First-principles data

Zr4S2Se3Te3 [P3m1, #156]
functional: DFT (LDA)
V/N: 25 Å³/atom

SnPb4SeTe4 [R3m]
functional: DFT (LDA)
V/N: 31 Å³/atom

KLiBi2O6 [R3, #146]
functional: MACE-MPA-0 (machine-learned potential)
V/N: 14 Å³/atom

NiAs-type nickel bismuthide [P63/mmc, #194]
functional: revPBE
V/N: 20 Å³/atom